DFT results

Task: estimate the r²SCAN+rVV10 result for GeInTe$_{3}$ in P2$_{1}$/m, No. 11 (remark: elastically unstable).
Answer: elastic constant C$_{44}$ -2.6 GPa, elastic constant C$_{55}$ 19.5 GPa, elastic constant C$_{66}$ 23.0 GPa, elastic constant C$_{15}$ -9.5 GPa, elastic constant C$_{25}$ -4.3 GPa and elastic constant C$_{35}$ -7.2 GPa

Q: What does DFT-r2SCAN give for Cu$_{15}$InZn$_{4}$ in P4/mmm, No. 123?
A: The In 5p electron count per atom (filled states) is 2.8 and the E$_{F}$-referenced center of mass of the occupied In 5p partial DOS is -4.06 eV.